the gas-phase reaction MnBr(CO)5 → Mn(CO)5 + Br was studied in ωB97M-V//PBE0-D3(BJ), where its bond dissociation enthalpy at 298 K equals 273.1 kJ/mol, its Gibbs energy of reaction at 298 K and 1 bar equals 231 kJ/mol, its Gibbs energy of reaction at 500 K and 1 bar equals 202 kJ/mol and its Gibbs energy of reaction at 700 K and 1 bar equals 173 kJ/mol.